Computed values

RPBE ΔSCF on r2SCAN+rVV10 geometries gives a surface Ta atom (bonded to 3 N; level with the surface's top heavy atom; one of 12 alike) of bare θ-TaN(0001), ending in Ta (remark: its lab check passed, but had no case like this) a Ta 4f7/2 core-level shift with respect to the substrate line of -0.80 eV.